First-principles data

Crystal & Space group & System & Method & Result \\
\hline
ScFeOs₂Al₂ & P3̄m1 & (112̄1) surface & r²SCAN & surface energy γ 2.20 J/m2 \\
BaSrCu4Te4 & P21/m & - & r²SCAN & formation enthalpy -0.83 eV atom⁻¹ \\
AcI₃ & P2₁/m & - & r2SCAN+rVV10 & formation enthalpy -1.81 eV atom⁻¹ \\
CsPd₂P₄ & I4/mmm & - & r²SCAN & theoretical density 5.41 g/cm3; decomposition energy ΔE_d (compound minus competing phases) 122 meV/atom; E_coh per atom 3.64 eV atom⁻¹; D(E_F) 0.45 per eV per atom \\
Sc4Hf8Ta4C15 & P2/m & - & r²SCAN & formation enthalpy -0.94 eV atom⁻¹ \\
AgScCl₄ & Cmmm & (100) surface & r²SCAN & ionization potential (IP) 6.61 eV \\
Mg3W4O16 & P-1 & - & r2SCAN+U & shear modulus μ 53 GPa; Young modulus 135 GPa \\
MgCo₈CdB₈ & P2/c & - & r²SCAN & net magnetic moment μ 0.00 μB per atom \\
Au₈Ge₇P₉ & Pc & - & r²SCAN & formation enthalpy -0.14 eV atom⁻¹ \\
LiCuAl₂S₄ & Pc & - & an optimally tuned hybrid (PBE-based) & tuned fraction of short-range exact exchange 26.9 %; Wannier function spread (tuning orbital) 4.31 Å² \\
Li₃Ag₅Cd₈In₈S₂₄ & P2 & - & r²SCAN & calculated E_gap 0.17 eV \\
Ag₆Al₈S₁₅ & F23 & (110) surface & r2SCAN+rVV10 & surface energy γ 0.31 J/m2 \\